First-principles data

[SevenNet-0 (machine-learned potential)] tetragonal Al5Cu3NiRh [P4mm], -1% (100) biaxial strain: energy difference ΔE with respect to the unstrained lattice = 0.631 meV atom⁻¹, mean biaxial stress (tension positive) = -0.783 GPa